Calculated properties

Within HSE06 hybrid DFT, Bi3 Ge2 Mg2 P1 (space group C2, #5) (+6.75% [001]/[010] shear strain) is found to have a computed smallest direct gap of 0.258 eV.

Within DFT (PBEsol), V4PdZn (space group P4/mmm) is found to have a formation energy of -0.06 eV/atom.